{"formula": "cyclic fragment cyclo[CH2CH2CH2CH2CH2CH2CH2CH2] adsorbed at the Al/Cu-terminated (101) facet of θ-CuAl2", "xc": "rev-vdW-DF2", "largest C-C bond length inside the adsorbate [Å]": 1.54}
{"formula": "Hf(N(CH3)2)2Cp(NH) adsorbed on Hf/N-terminated HfN(100)", "xc": "rev-vdW-DF2", "largest C-C bond length inside the adsorbate [Å]": 1.42}